Q: What does LDA give for In4GaSb3As2 (No. 8)?
A: The calculated band gap is 0.00 eV.

Q: What does PBE give for FePtSi2 (No. 4)?
A: The calculated band gap is 0.00 eV.